First-principles data

LAK on r²SCAN geometries gives a Zn atom (neighbours O at 1.86, 2.06 and 2.08 Å; H at 1.59 Å; nearest metal In at 2.96 Å; 1.59 Å from the defect) at interstitial H (charge -1; as H on metal; nearest metals Zn at 1.6 Å, Zn at 1.7 Å, In at 3.3 Å, Zn at 3.4 Å and Zn at 3.4 Å) in amorphous InGaZnO4 of low density (5.24 g/cm³) (remark: such values missed their lab check; a learned potential made the glass; usually not the lowest form at this charge; the sign means little, as η is near 1) a C_Q (e²qQ/h) of ⁶⁷Zn of 25.8 MHz and an electric field gradient asymmetry parameter of 0.95.